r2SCAN predicts that an O atom (bonded to 1 Ga and 3 Zn; 2.75 Å from the defect) at an O vacancy holding two H (charge 0; as two H on metals; the missing O was bonded to 2 Ga and 1 Zn; nearest metals Zn at 1.7 Å, Ga at 2.3 Å, Ga at 2.3 Å, Zn at 3.4 Å and Ga at 3.4 Å) in a-GaZnO (Ga:Zn = 1:2) (remark: not checked against measurements; a learned potential made the glass; with the core hole its sign may differ) has an O 1s binding energy shift without final-state effects, relative to the O average in the defect-free film of -0.23 eV and an O 1s binding energy shift without final-state effects, relative to the same atom in the absence of the defect of -0.13 eV.
PBEsol gives the Pt monomer at an A step (square microfacet) on Ir(111) (remark: the same calculation in r2SCAN+rVV10 missed its lab check on metal adatoms) an E_ad at the lower side of the step edge (isolated-atom reference, negative = stable) of -6.727 eV.
B3LYP-D4/C-PCM predicts that the second intermediate in the aqueous cleavage of the Hf-O bond of HfF3-OHf(OH)3 (a cluster model of HfO2) by H2O2 (keeping its O-O bond) (3 further explicit waters, etchant at 1 mol/L, a path on which the metal first binds the new group; at this point: with the bond whole and a new group other than water on the metal) has a Hf–O distance to the leaving group of 2.176 Å.
r2SCAN+rVV10 gives the reaction MoO2Cl* → MoO2* + Cl* (further dissociation; following MoO2Cl2 → MoO2Cl* + Cl*; the grafted Mo is bonded to one Si of the surface) on Si(100)-p(2×2) with tilted dimers and no adsorbates (1.18 nm² cell) (remark: not checked against measurements; a lower path may exist; a spin crossing wasn't calculated; its electronic state is in doubt; other bonds change too; the products lie above the transition state; the saddle covers only part of the step) a reaction barrier referenced to the starting point of the path of 0.98 eV.
LAK on r2SCAN geometries gives an H on metal at an O vacancy holding one H (charge -1; with two electrons trapped on metals) in In-Ga-Zn oxide (amorphous, 4:2:3 metal atomic ratio) (remark: such values missed their lab check, which had only other elements; a learned potential made the glass; most sites may ionize in a larger cell; some sites include a lasting rearrangement of the glass; most sites are probably less stable than at charge +1) a ²H C_Q magnitude (mean of 23 sites) of 0.061 MHz, a lower end of the range of ²H C_Q magnitudes at 23 sites of 0.027 MHz, a ²H quadrupole coupling e²qQ/h (C_Q), largest magnitude among 23 sites of 0.091 MHz, a variability (1 SD) in the magnitude of the ²H QCC (C_Q) across 23 sites of 0.017 MHz, an average of abs(C_Q) for hydrogen-2 over the 3 sites where it is bound to 1 Ga of 0.080 MHz and an average of abs(C_Q) for hydrogen-2 over the 5 sites where it is bound to 1 Ga and 1 Zn of 0.066 MHz.
binary-encounter-Bethe (BEB) theory on Hartree-Fock orbitals with an ωB97M-V threshold predicts that gaseous TiClBr2 (name: dibromochlorotitanium) (remark: not checked against measurements; its ionization threshold is unsure) has a 10 eV total electron ionisation (EI) cross-section of 0.0495 Å², a 12 eV total electron ionisation (EI) cross-section of 0.241 Å² and a 15 eV total electron ionisation (EI) cross-section of 2.23 Å².
r2SCAN with semicore states predicts that an O atom (bonded to 1 In and 2 Ga at 1.84 to 2.05 Å) in In-Ga-Zn oxide (amorphous, 2:1:2 metal atomic ratio) (defect-free, quenched sample 6) (remark: such values missed their lab check; a learned potential made the glass; the sign means little, as η is near 1) has an oxygen-17 quadrupolar coupling C_Q of 4.08 MHz.
HSE06 gives La_Hf–C_O in m-hafnium oxide (in its lowest form at each charge) (remark: its two charges lie on unlike sites or axes; not checked against measurements) an E(-/2-) - E_VBM of 3.67 eV, a pressure coefficient of the (-1/-2) charge transition level with respect to the valence band edge of 19 meV/GPa and a d(E_C − E_T)/dp, -1/-2 level of -19 meV/GPa.
r2SCAN+rVV10 gives the band of the skeletal bend at C bonded to O, Ru and W (mixed with the skeletal bend at C bonded to O and W; skeletal bend at W bonded to four C and four Ru; the higher in wavenumber of 2 such; one mode per cell) at the reacting site after the step W(CO)5* → W(CO)4* + CO* (earlier: W(CO)6 dissociates at its bond to CO) on bare Ru(0001) surface (1.0 nm² cell) (remark: such values missed their lab check in r2SCAN+rVV10; the product may have lower forms) a harmonic vibrational frequency of 399 cm-1.
r2SCAN+rVV10 on rescaled PBEsol geometries predicts that the densely packed step exposing a triangular microfacet (step B) on the (111) facet of nickel (space group Fm-3m, cubic) (unreconstructed, one layer high) (remark: not checked against measurements; not resolved from the numerical error) has an A in the step energy per length β(w) = β_0 + A/w² (w = terrace width) of 33 meV Å.
r2SCAN gives an O atom (bonded to 1 Ga and 2 Zn; to 2 Ga and 2 Zn without the defect; 3.21 Å from the defect) at interstitial H (charge +1; as a hydroxyl; nearest metals Ga at 2.3 Å, Ga at 2.5 Å, Zn at 2.6 Å, Ga at 2.6 Å and Zn at 3.1 Å) in amorphous Ga-Zn oxide (Ga:Zn = 5:1) (remark: such values missed their lab check; a learned potential made the glass) an oxygen-17 quadrupolar coupling C_Q of 4.94 MHz and an EFG tensor asymmetry of 0.76.
r2SCAN+rVV10//rev-vdW-DF2 gives the elementary step Mo(CH2CHCHCH2)(CH2CHCCH2)* + * → Mo(CH2CHCHCH2)* + CH2CHCCH2* on Mo(110) (remark: the same calculation in rev-vdW-DF2 missed its lab check) an E_a from the adsorbed reactant of 0.86 eV.
r2SCAN ΔSCF on HSE06 geometries predicts that an O atom (bonded to 1 Al at 1.82 Å and 2 In at 2.09 to 2.28 Å; bonded to the added Al; 3.2 Å into the amorphous In2O3 from the interface) at Al on In's site with added H (charge +3; 4.1 Å into the amorphous In2O3 from the interface) in a stack of all-amorphous HfO2-on-In2O3 stack (remark: atoms' shifts narrowly missed their lab check; one small model of the interface; includes a wider rearrangement of the stack) has an O 1s binding energy shift relative to the average inside the defect-free amorphous In2O3 of 0.28 eV.
RPBE//r2SCAN+rVV10 gives the reaction Sr(CH3COO)* + F* → Sr vacancy + SrF(CH3COO)(g) at a top Sr atom (originally bonded to 7 F) on SrF2(111) (1.29 nm² cell) (remark: not checked against measurements) a desorption energy (E_des) of the etch product of 4.31 eV.
harmonic transition-state theory on rev-vdW-DF2 gives the reaction Rh(acac)(cod)* + H* → Rh(cod)* + Hacac* on Rh(211) precovered with 11.2 H per nm² (1.78 nm² cell, Hacac: acetylacetone (enol), acac: acetylacetonate, cod: 1,5-cyclooctadiene) (remark: this method missed its lab check on clean surfaces' barriers; the barrier may be too high, as the path starts above the reactants' lowest state; the barrier may be too low, as DFT didn't follow the whole path; DFT didn't follow the whole path; may be too fast, as any rise to the separated fragments isn't counted) a log10 of the site-normalized forward rate constant in s⁻¹ at unit coverages, 200 °C of -0.7, a log10 of the site-normalized forward rate constant in s⁻¹ at unit coverages, 300 °C of 1.7 and a log10 of the site-normalized forward rate constant in s⁻¹ at unit coverages, 400 °C of 3.4.
HSE06 predicts that Mg on Ga's site next to interstitial H in zinc-blende GaAs (space group F-43m) (charge -1, spin 1/2, about Cs symmetry, nucleus: Ga with 4 As at 2.46 to 2.57 Å, 4.21 Å from the atom with the most spin) (remark: this charge is never the stable one; not fully relaxed; the isotropic part lacks core polarization) has a principal value of A(⁶⁹Ga) closest to zero of 1351 MHz, an intermediate-magnitude principal value of the ⁶⁹Ga hyperfine tensor of 1357 MHz and a gallium-69 hyperfine parameter along the principal axis of strongest coupling of 1483 MHz.
r2SCAN+rVV10 gives the reaction PH2* → PH* + H* (decomposition of an adsorbed fragment; the group's H moves to a surface Sb atom that is three or more bonds from its site, and its P atom bonds to a surface Ga atom that is two bonds from its site) at two bonded surface atoms (Ga-PH2 and Sb-H) on otherwise clean (110)-oriented GaSb surface (1.58 nm² cell) (remark: the surface rearranged as it relaxed) a transition-state Bader charge of the reacting Ga atom of 0.50 e, a transition-state Bader charge of the reacting Sb atom of -0.14 e, a transition-state Bader charge of the reacting P atom of -0.02 e and a transition-state Bader charge of the reacting H atom of -0.12 e.
LAK on r2SCAN geometries predicts that an O atom (bonded to 1 In and 2 Ga; 2.58 Å from the defect) at interstitial H (charge -1; as a hydroxyl; nearest metals Zn at 2.4 Å, Ga at 2.4 Å, Ga at 2.5 Å, Ga at 2.7 Å and In at 2.9 Å) in In-Ga-Zn oxide (amorphous, 3:2:1 metal atomic ratio) (remark: such values missed their lab check; a learned potential made the glass; metals trap two of the electrons, and in HSE06 such forms are almost never as stable as charge +1; includes a lasting rearrangement of the glass) has an oxygen-17 quadrupolar coupling C_Q of 3.53 MHz.
RPBE//rev-vdW-DF2 predicts that Si2Cl6 adsorbed on Co/Si-terminated CoSi(100) precovered with 6.8 Cl per nm² (1.17 nm² cell) (remark: the same calculation in rev-vdW-DF2 missed its lab check on clean surfaces) has a ΔE_ads (negative for stable adsorption) of 0.37 eV.
r2SCAN ΔSCF predicts that Ga_Al–Ga_Al in alpha-alumina (space group R-3c, rhombohedral) (charge 0, atom: O with 2 Al at 1.85 Å and 2 Ga at 2.05 Å, 2.0 Å from the defect) (remark: such values missed their lab check) has an O 1s binding energy shift with respect to the pristine bulk of -0.28 eV, an initial-state contribution to the O 1s core-level shift relative to the perfect crystal of 0.04 eV and a screening contribution to the O 1s binding-energy shift with respect to the pristine crystal of -0.32 eV.
HSE06 on r2SCAN geometries gives an In atom (neighbours O at 2.14, 2.14, 2.17, 2.22, 2.24 and 2.32 Å; nearest metal Zn at 3.09 Å; 4.32 Å from the defect) at an O vacancy holding one H (charge 0; as H on metal; the missing O was bonded to 3 In; nearest metals In at 2.3 Å, In at 2.3 Å, In at 3.0 Å, Zn at 3.2 Å and Ga at 3.2 Å) in low-density amorphous InGaZnO4 (4.75 g/cm³) (remark: not checked against measurements; a learned potential made the glass; this method's Ga and In couplings were 30 to 70% too small in two measured radicals; the isotropic part lacks core polarization; this form is never the stable one in HSE06) an A_iso(¹¹⁵In) of 35.7 MHz, a ¹¹⁵In hyperfine coupling tensor principal component (smallest in magnitude) of 34.7 MHz, a ¹¹⁵In HFCC (intermediate-magnitude principal component) of 35.1 MHz and a largest-magnitude eigenvalue of the In-115 hyperfine matrix of 37.4 MHz.
LDA on r2SCAN+rVV10 geometries gives a zero-bias junction of FE Hf0.5Zr0.5O2(001) (Pca2_1) with Ta-terminated TaN(111) on both sides (8 cation planes thick, ordered alloy, rock-salt TaN strained to fit the film, abrupt single-domain model, polarization counted from cubic fluorite, with 1/2 O added for each outermost cation at its top interface, polarized toward the top interface) (remark: the same calculation in HSE06 missed its lab check; an electrode reconstructed) an electron Schottky barrier height with polarization pointing away from the interface of 0.80 eV, an electron Schottky barrier height with polarization pointing toward the interface of 0.90 eV, a depth of the valence-band maximum below the electrode Fermi level (P away from the interface) of 3.21 eV and a hole Schottky barrier height with polarization pointing toward the interface of 3.11 eV.
LAK with a full core hole on r2SCAN geometries predicts that an O atom (neighbours Ga at 1.87 Å (which has 4 O), Zn at 1.97 Å (4 O), Zn at 2.05 Å (4 O), Zn at 2.07 Å (4 O)) in a-GaZnO (Ga:Zn = 1:1) (defect-free, quenched sample 7, 1 eV broadening, energy scale calibrated to ZnO's measured peak) (remark: such values missed their lab check; a learned potential made the glass) has an oxygen K-edge XAS onset (0.25 Mb cross-section threshold) of 532.73 eV, a spectral centroid E_c of the oxygen K-edge absorption in the range 528 to 548 eV of 538.41 eV and an O K-edge XAS peak position (only peak) of 536.7 eV.
r2SCAN gives an In atom (bonded to 6 O; 3.59 Å from the defect) at an O vacancy (charge 0; the missing O was bonded to 2 In, 1 Ga and 1 Zn; nearest metals Ga at 1.4 Å, In at 2.0 Å, In at 2.2 Å, Zn at 2.6 Å and Ga at 3.2 Å) in In-Ga-Zn oxide (amorphous, 3:1:1 metal atomic ratio) (remark: not checked against measurements; a learned potential made the glass; it may ionize in a larger cell; with the core hole its sign may differ) an In 1s binding energy shift without final-state effects, relative to the In average in the defect-free film of -0.24 eV and an In 1s binding energy shift without final-state effects, relative to the same atom in the absence of the defect of -0.01 eV.